Compound	Symmetry	Case	Method	Remark	Result
Mg-doped polar orthorhombic Hf0.5Zr0.5O2 (Pca2₁) with Mg on 3.12% of cation sites and charge-compensating vacancies on 1.56% of O sites	-	+2% biaxial strain relative to the polar phase's (001) plane, lowest-energy orientation for this phase, one Zr16Hf15MgO63 SQS cell	HSE06 on r2SCAN+rVV10 geometries	not checked against measurements	calculated bandgap energy (counting any defect levels) 5.3 eV
AlN (aluminum nitride)	P6_3mc, hexagonal	N primary knock-on atom (PKA), wurtzite phase, primary knock-on atom with 4 Al nearest neighbors, 192-atom simulation cell, T = 0 K, initial velocity along [-0.79 -0.21 1 -0.34], 40° from the vector to a nearest neighbor, aimed 1.2 Å wide of the Al atom 1.5 Å ahead, one 29.7 eV recoil event	r2SCAN molecular dynamics	-	kinetic energy of the primary knock-on atom at 2.78 fs 25.96 eV; kinetic energy of the primary knock-on atom at 3.91 fs 22.57 eV; kinetic energy of the primary knock-on atom at 5.09 fs 19.21 eV; kinetic energy of the primary knock-on atom at 7.7 fs 16.10 eV; kinetic energy of the primary knock-on atom at 11.41 fs 14.62 eV; kinetic energy of the primary knock-on atom at 17.85 fs 5.45 eV
surface-bound CH3CH2CHC on aluminum-terminated Al3Ti(110)	-	-	optB88-vdW//rev-vdW-DF2	the same calculation in rev-vdW-DF2 missed its lab check	formation energy relative to CH4(g) and H2(g) 3.32 eV
amorphous In-Ga-Zn oxide (In:Ga:Zn = 4:1:1)	-	In atom (bonded to 6 O; 2.68 Å from the defect) at an O vacancy holding two H (charge +2; as one H on metal and a hydroxyl; the missing O was bonded to 4 In; nearest metals In at 2.1 Å, In at 2.2 Å, In at 2.3 Å, In at 2.7 Å and In at 3.6 Å)	LAK on r2SCAN geometries	such values missed their lab check, which had only other elements; a learned potential made the glass; includes a lasting rearrangement of the glass	nuclear quadrupole interaction constant C_Q(¹¹⁵In) -180 MHz
Si(100)-(2×1) with every dimer capped by one OH and one H, the OH groups aligned on one side of the row	-	C atom (in C5H8O2; bonded to 3 H and C; one of 2 alike) of reacted acetylacetone (enol) (inserted into a surface Si-Si bond), at a coverage of 0.85/nm²	r2SCAN+rVV10	other products may be lower	C–H bond length 1.09 Å; bonded C–C distance 1.53 Å; height z (z = 0 at the top heavy atom of the adsorbate-free surface) 1.0 Å
a-InGaZnO4	-	Zn atom (bonded to 4 O; 3.40 Å from the defect) at interstitial H (charge -1; as H on metal; nearest metals Ga at 1.6 Å, Ga at 2.1 Å, Zn at 3.3 Å, In at 3.3 Å and Ga at 3.3 Å)	r²SCAN	not checked against measurements; a learned potential made the glass; usually not the lowest form at this charge; without the cell's charged background, about 0.2 eV higher per unit of positive charge; with the core hole its sign may differ	Zn 1s binding energy shift in the initial-state approximation, relative to the Zn mean in the pristine film -0.41 eV; initial-state zinc 1s core-electron binding energy minus that of the same atom without the defect -0.04 eV
aqueous Si(OH)F2-CH2SiH3 + OH⁻ reaction (Si-C bond broken, SiC or SiCO cluster model)	-	3 extra explicit H2O, [etchant] = 1 M, associative pathway	LC-ωPBE-D3(BJ)/SMD//B3LYP-D4	this method missed its lab check	relative Gibbs energy of the pre-reactive complex (25 °C, separated reactants as zero) -23.9 kJ/mol; Gibbs activation energy ΔG‡ of TS1 measured from the separate reactants (2 H transfers with formation of the Si-O bond, 25 °C) 34.4 kJ/mol; Gibbs energy of the addition intermediate at 25 °C measured from the isolated reactants -31.3 kJ/mol; G_rel(TS2) at 25 °C (Si–C bond rupture and H transfer, separated reactants = 0) 105.7 kJ/mol; ΔG of the product complex vs. separated reactants (25 °C) -105.0 kJ/mol
4H-SiC(11-20) slab with H atoms on the remaining surface sites	-	band of the Si-H stretch of SiH bonded to three C (the higher in wavenumber of 2 such; 2 modes per cell) at the reacting site before the step SiH4(g) → SiH3* + H* (at two bonded surface atoms (bare Si and bare C)), simulation cell of 1.1 nm²	rev-vdW-DF2	-	harmonic band position averaged over modes with intensities as weights 2130 cm^-1
alpha-quartz SiO2	P3_221, trigonal	nearest-neighbor As_Si–F_O pair, charge +1, spin 1/2, about C1 symmetry, nucleus: O with 1 Si at 1.67 Å and 1 As at 1.71 Å, 1.71 Å from the atom with the most spin	HSE	this charge is never the stable one	Fermi contact hyperfine coupling a_iso of ¹⁷O -26.7 MHz; anisotropic part b of the ¹⁷O hyperfine interaction (A∥ = a_iso + 2b) -29.3 MHz; C_Q(¹⁷O) -7.92 MHz; η_EFG 0.51; ∫(ρ↑ − ρ↓) dV over the atom's Voronoi cell 0.156 electrons; s-orbital spin population in the atom's PAW sphere 0.004 electrons
clean 2×1 surface of pseudomorphic Si0.75Ge0.25(001) with the Si in-plane lattice parameter (in-plane strain −1.0%)	-	reaction C (adatom) + Si (top layer) → C (top layer) + Si (adatom) (an adatom's exchange into the top layer), surface supercell of 2.36 nm²	transition-state theory on RPBE//r2SCAN+rVV10	not checked against measurements; one random arrangement of the alloy	common logarithm of the reaction rate constant over the barrier (s⁻¹) at T = 400 °C 6.3; common logarithm of the reaction rate constant over the barrier (s⁻¹) at T = 600 °C 7.8; common logarithm of the reaction rate constant over the barrier (s⁻¹) at T = 800 °C 8.8; common logarithm of the reaction rate constant over the barrier (s⁻¹) at T = 1000 °C 9.5
t-ZrO2 (space group P42/nmc) co-doped with 3.12% Y and 3.12% Ga on cation sites plus 1.56% compensating V_O per O site	-	unstressed, disorder represented by a single Zr30YGaO63 quasirandom cell	HSE06 on r2SCAN+rVV10 geometries	not checked against measurements	calculated bandgap energy (counting any defect levels) 5.7 eV
gas-phase dissociative ionization e⁻ + BMe2 → BMe⁺ + CH3 + 2 e⁻	-	-	r2SCAN-D4//ωB97X-D3(BJ)	not checked against measurements	reaction threshold energy from thermochemistry at 0 K 11.78 eV
MoC (molybdenum carbide)	P-6m2, hexagonal	migration of the ruthenium interstitial	optB86b-vdW on r2SCAN geometries	not checked against measurements	migration energy in the (001) plane 1.06 eV; E_m (3D), upper bound 2.99 eV; dissolution energy of Ru at the rate-limiting saddle point (reference: bulk ruthenium) 10.02 eV
YAl3N4	Cm	Ge on Y's site, an ordered alloy, in the growth that favours it most, with chemical potentials relative to the elements of 0 eV for Ge and -2.89 eV for Y	r2SCAN with HSE06 band edges + a hydrogenic model with r2SCAN's band mass	the host itself is unstable; the chemical potentials are unsure; not checked against measurements	E_form at the VBM (q = 0) -0.27 eV
BuNH2 adsorbed on bare RuO2(110)	-	coverage 0.85 × 10¹⁴ cm⁻², molecular state	rev-vdW-DF2	the same calculation in r2SCAN+rVV10 missed its lab check	adsorption energy, defined as E(adsorbate/surface) − E(surface) − E(free adsorbate) -2.43 eV
amorphous In-Ga-Zn-O (In:Ga:Zn = 2:2:1)	-	14 O atoms (those within 4 Å of the defect) at interstitial H (charge -1; as H on metal; nearest metals Zn at 1.6 Å, In at 2.0 Å, In at 3.3 Å, Ga at 3.4 Å and In at 3.6 Å)	r²SCAN	not checked against measurements; a learned potential made the glass; usually not the lowest form at this charge; includes a lasting rearrangement of the glass; without the cell's charged background, about 0.2 eV higher per unit of positive charge	mean initial-state ΔE_B(O 1s) relative to the same atoms with no defect -0.10 eV